RuAl(111) (Pm-3m)/FeP2(010) (Pnnm) / r2SCAN+rVV10 (remark: this method failed a lab check: work of separation) / work of separation: 4.23 J/m²
BeO(11-20) (P63mc)/SiO2(101) (I-42d) / r2SCAN+rVV10 with HSE06 band edges / valence offset (film less substrate): 0.03 eV / conduction offset (film less substrate): 1.80 eV
R-3m NiCl2(0001) on P-3m1 Ag2BaS2(0001) / r2SCAN+rVV10 with HSE06 band edges / valence offset (film less substrate): -2.51 eV / conduction offset (film less substrate): -0.27 eV
VB/AlGaN2(10-10) Schottky junction / r2SCAN with HSE06 band edges (remark: this method failed its lab check) / electron barrier: 1.69 eV / hole barrier: 2.50 eV
Os(0001) on ZrSi(111) / r2SCAN+rVV10 / work of separation: 4.25 J/m² / work of adhesion (at most twice the metal's surface energy): 4.25 J/m² / contact angle: 80 degrees / spacing: 1.64 Å
1L-α-In2Se3 (tetrahedral In down)/Mo(110) interface / r2SCAN+rVV10 with HSE06 band edges (remark: the sheet didn't stay whole; this method failed a lab check: a barrier's change between two contacts, against spectra) / electron barrier: 0.662 eV / hole barrier: 0.876 eV
Re(0001) on PtSi(011) / r2SCAN+rVV10 / work of separation: 3.46 J/m² / work of adhesion (at most twice the metal's surface energy): 3.46 J/m² / contact angle: 86 degrees / spacing: 1.92 Å
a-Ho0.7Ga0.3O1.5/4H-SiC interface / dielectric-dependent PBE0 (remark: a learned potential made the glass; 4f levels left out) / calculated insulator gap: 5.369 eV
1L-SnSe/Mo(111) interface / r2SCAN+rVV10 with HSE06 band edges (remark: the sheet didn't stay whole; this method failed a lab check: a barrier's change between two contacts, against spectra) / electron barrier: 0.68 eV / hole barrier: 0.865 eV
As in place of Si at the interface of TiSi(001) on Si(111), 1.95×10¹⁴ per cm² / HSE06 hybrid DFT (remark: the contact is strongly strained; an idealized interface; the same calculation in r2SCAN failed its lab check) / segregation energy (from the interior of Si): -1.08 eV / segregation energy (from the interior of TiSi): -0.63 eV / partition energy (inside TiSi less inside Si): -0.44 eV
Pm-3m Cu3Au(111) on Pbcm PbO(100) / r2SCAN+rVV10 (remark: this method failed a lab check: work of separation) / work of separation: 0.79 J/m²
ZnSnAs2(100) (I-42d) covered by TiAlN2(001) (P4/mmm) [rock salt (100)] / r2SCAN+rVV10 with HSE06 band edges (remark: this method failed a lab check: a barrier's change between two metals on one substrate) / electron barrier: 0.00 eV / hole barrier: 0.64 eV
Nb2O5(100) (C2/c)/ZnS(110) (F-43m) / r2SCAN+rVV10 / work of separation: 0.42 J/m² / shortest distance across: 2.04 Å / interface dipole: -0.45 eV
BaTiO3(010) (Amm2)/CaTiO3(001) (Pnma) / r2SCAN+rVV10 with HSE06 band edges / valence offset (film less substrate): 0.16 eV / conduction offset (film less substrate): -0.25 eV
AlAs(111)A (F-43m)/Bi2Se3(0001) (R-3m) / r2SCAN+rVV10 / work of separation: 0.75 J/m² / shortest distance across: 2.38 Å / interface dipole: -0.47 eV
P63/mmc La(0001) on Fm-3m GeTe(111) / r2SCAN+rVV10 / shortest distance across: 2.75 Å / interface dipole: -0.99 eV
SrCN2(01-12) (R-3m)/Lu2Ti2O7(110) (Fd-3m) / r2SCAN+rVV10 with HSE06 band edges / valence offset (film less substrate): 1.50 eV / conduction offset (film less substrate): 1.63 eV
Pmc21 AlInN2(010) [wurtzite (10-10)] on Fm-3m BaSe(100) / r2SCAN+rVV10 with HSE06 band edges / valence offset (film less substrate): -0.44 eV / conduction offset (film less substrate): -0.59 eV
SrBi2Ta2O9(100) (Cmc21)/WO3(001) (P4/nmm) / r2SCAN+rVV10 with HSE06 band edges / valence offset (film less substrate): 0.41 eV / conduction offset (film less substrate): 2.49 eV
GaAs(110) (F-43m)/BAsO4(100) (I-4) / r2SCAN+rVV10 / work of separation: 0.13 J/m² / shortest distance across: 2.27 Å / interface dipole: 0.09 eV
Cu2WS4(001) (I-42m) covered by SrSn2As2(0001) (R-3m) / r2SCAN+rVV10 with HSE06 band edges (remark: this method failed a lab check: a barrier's change between two metals on one substrate) / electron barrier: 0.25 eV / hole barrier: 2.06 eV
B in place of Ge at the interface of NiGe(212) on Ge(001), 1.55×10¹⁴ per cm² / HSE06 hybrid DFT (remark: a coarse k-mesh; this method puts another site lower; an idealized interface; the same calculation in r2SCAN failed its lab check) / shift of the electron barrier (doped less clean): 0.07 eV
HfS2(0001) (P-3m1)/K2Pt(111) (Fm-3m) / r2SCAN+rVV10 with HSE06 band edges / valence offset (film less substrate): -1.09 eV / conduction offset (film less substrate): -1.07 eV
1L-InSe/Pb(100) interface / r2SCAN+rVV10 with HSE06 band edges (remark: this method failed a lab check: a barrier's change between two contacts, against spectra) / electron barrier: 0.153 eV / hole barrier: 2.259 eV